First-principles data

ordered Na0.5Li0.5SbSe2 (Pmm2, orthorhombic) (uniaxial strain ε = +2% along [001]) was studied in GGA-PBE, where its cell volume per atom equals 25.8 Å3/atom.